LDA gives a (100)-oriented surface of ordered PdGe$_{0.5}$Si$_{0.5}$ (P2$_{1}$, #4) (9.8 Å thick layer) a near-Fermi-level density of states (DOS, window half-width ≈ 0.2 eV) of 0.321 states/eV per atom.
HSE03 predicts that a film with its surfaces parallel to the (001) planes of Cu$_{8}$AuNi$_{2}$ (thickness: approx. 11 Å, indexing: ordered cell) has a near-Fermi-level density of states (DOS, window half-width ≈ 0.2 eV) of 0.304 states/eV per atom.
HSE06 predicts that a (100)-oriented surface of CrB-type YGe (4.2 Å thick layer) has a near-Fermi-level density of states (DOS, window half-width ≈ 0.2 eV) of 0.374 states/eV per atom.
PBEsol gives a film with its surfaces parallel to the (110) planes of ZnCo$_{2}$Si (around 11 Å in thickness, indices relative to the ordered structure's axes, outermost Co exchanged for Ni) a near-Fermi-level density of states (DOS, window half-width ≈ 0.2 eV) of 0.514 states/eV per atom and a spin polarization near the Fermi level of -1.65 %.
rVV10 gives a nanosheet of VSe$_{5}$ (Cmcm, #63) (number of layers: 2) (remark: doubtful: the k-mesh, or the interpolation on it, may be too coarse) a near-Fermi-level density of states (DOS, window half-width ≈ 0.2 eV) of 0.128 states/eV per atom.
HSE06 predicts that a (001)-oriented surface of Sn$_{2}$Co$_{4}$YGe$_{4}$ (I-42m, #121) (8.3 Å thick layer) has a near-Fermi-level density of states (DOS, window half-width ≈ 0.2 eV) of 0.318 states/eV per atom.
r²SCAN+SOC gives a (11-20)-oriented surface of ZnCuBa$_{2}$ (R3m, #160) (6.7 Å thick layer) (remark: doubtful) a near-Fermi-level density of states (DOS, window half-width ≈ 0.2 eV) of 1.045 states/eV per atom.
PBEsol predicts that a (111)-oriented surface of Rh$_{3}$Pu (Pm-3m, #221) (9.1 Å thick layer) has a near-Fermi-level density of states (DOS, window half-width ≈ 0.2 eV) of 4.197 states/eV per atom.
SCAN+rVV10 predicts that ScLa$_{2}$Mg$_{5}$ (I4/mmm, #139) has a near-Fermi-level density of states (DOS, window half-width ≈ 0.2 eV) of 0.888 states/eV per atom.
HSE06+D3(BJ) gives a nanosheet of Ta$_{5}$Te$_{2}$ (I4/mmm, #139) (number of layers: 2) a near-Fermi-level density of states (DOS, window half-width ≈ 0.2 eV) of 0.432 states/eV per atom.
HISS gives a (110)-oriented surface of VW$_{2}$Ta$_{2}$C$_{5}$ (I4/mmm, #139) (6.5 Å thick layer) a near-Fermi-level density of states (DOS, window half-width ≈ 0.2 eV) of 0.361 states/eV per atom.
HSE06 predicts that a (100)-oriented surface of MnKTe$_{2}$ (I-4m2, #119) (6.4 Å thick layer) has a near-Fermi-level density of states (DOS, window half-width ≈ 0.2 eV) of 0.191 states/eV per atom and a maximum local spin moment of 4.503 μB.
rev-vdW-DF2 predicts that Zn$_{2}$PdLaSi (Imm2, #44) has a near-Fermi-level density of states (DOS, window half-width ≈ 0.2 eV) of 0.528 states/eV per atom.
r2SCAN gives a (010)-oriented surface of Pt$_{3}$FeV$_{2}$ (Cmmm, #65) (17.0 Å thick layer) (remark: not the ground state; doubtful) a near-Fermi-level density of states (DOS, window half-width ≈ 0.2 eV) of 0.760 states/eV per atom, a spin polarization near the Fermi level of 7.27 % and a maximum local spin moment of 3.111 μB.
PBEsol gives the (101) surface of Hf5AlPb2 (I4/mcm) (9.8 Å film) a near-Fermi-level density of states (DOS, window half-width ≈ 0.2 eV) of 1.022 states/eV per atom.
r2SCAN gives TiZr$_{2}$Mg (P4/mmm, #123) a near-Fermi-level density of states (DOS, window half-width ≈ 0.2 eV) of 0.855 states/eV per atom.
MS1 gives CoAu2CuSn4 (P3m1) a near-Fermi-level density of states (DOS, window half-width ≈ 0.2 eV) of 0.409 states/eV per atom.
optPBE-vdW predicts that the (001) surface of FeAs4 (C2/m) (9.3 Å film) has a near-Fermi-level density of states (DOS, window half-width ≈ 0.2 eV) of 0.645 states/eV per atom.
BLYP predicts that Mg3RhCu2In3 (P-62m) (remark: doubtful) has a near-Fermi-level density of states (DOS, window half-width ≈ 0.2 eV) of 0.362 states/eV per atom.
HSE06 gives the (001) surface of Hf2NiC (Cmcm) (10.1 Å film) a near-Fermi-level density of states (DOS, window half-width ≈ 0.2 eV) of 0.296 states/eV per atom.
r²SCAN+D3(BJ) predicts that AlGa$_{2}$Pd$_{4}$Ca (R-3m, #166) has a near-Fermi-level density of states (DOS, window half-width ≈ 0.2 eV) of 0.374 states/eV per atom.
r2SCAN predicts that bct elemental tin (I4/mmm, #139) has a near-Fermi-level density of states (DOS, window half-width ≈ 0.2 eV) of 0.502 states/eV per atom and a Fermi-surface average of v$_{F}$ of 15.96 10⁵ m/s.
PBEsol predicts that a (110)-oriented surface of ZnCoMn$_{2}$ (F-43m, #216) (4.0 Å thick layer) (remark: doubtful) has a near-Fermi-level density of states (DOS, window half-width ≈ 0.2 eV) of 0.811 states/eV per atom and a spin polarization near the Fermi level of -54.57 %.
PBEsol predicts that Bi$_{4}$PdRh (P4/mmm, #123) has a near-Fermi-level density of states (DOS, window half-width ≈ 0.2 eV) of 0.427 states/eV per atom, a Hill shear modulus of 27.07 GPa, a Young's modulus E in the Hill approximation of 74.00 GPa, a second-order elastic constant C$_{11}$ of 126.4 GPa, a second-order elastic constant C$_{12}$ of 85.51 GPa and a second-order elastic constant C$_{13}$ of 66.49 GPa.
r2SCAN gives a (101)-oriented surface of Ni$_{2}$PtSc$_{3}$ (P4/mmm, #123) (12.0 Å thick layer) a near-Fermi-level density of states (DOS, window half-width ≈ 0.2 eV) of 0.656 states/eV per atom.
HSE06 predicts that the (101) surface of Sc2Cu2Bi (P4/mbm) (5.0 Å film) has a near-Fermi-level density of states (DOS, window half-width ≈ 0.2 eV) of 0.563 states/eV per atom.
rev-vdW-DF2 gives a (100)-oriented surface of PdLaGeP (P4/nmm, #129) (12.5 Å thick layer) a near-Fermi-level density of states (DOS, window half-width ≈ 0.2 eV) of 0.523 states/eV per atom.
HSE06 predicts that the (001) surface of Mg2Au9 (C2/m) (6.2 Å film) has a near-Fermi-level density of states (DOS, window half-width ≈ 0.2 eV) of 0.275 states/eV per atom.
r2SCAN predicts that Nb$_{2}$C (niobium hemicarbide) (P-3m1, #164) has a near-Fermi-level density of states (DOS, window half-width ≈ 0.2 eV) of 0.337 states/eV per atom and a Fermi-surface average of v$_{F}$ of 3.083 10⁵ m/s.
PBEsol gives the (010) surface of Ru2Co2NiAl5 (Amm2) (6.1 Å film) a near-Fermi-level density of states (DOS, window half-width ≈ 0.2 eV) of 0.850 states/eV per atom, a spin polarization near the Fermi level of -1.59 % and a maximum local spin moment of 0.297 μB.
PBEsol predicts that a (11-20)-oriented surface of Sc$_{2}$LaNO$_{2}$ (P-3m1, #164) (9.7 Å thick layer) has a near-Fermi-level density of states (DOS, window half-width ≈ 0.2 eV) of 0.373 states/eV per atom.
optPBE-vdW gives the (11-20) surface of Pt3Cu (R-3m) (8.2 Å film) a near-Fermi-level density of states (DOS, window half-width ≈ 0.2 eV) of 1.575 states/eV per atom.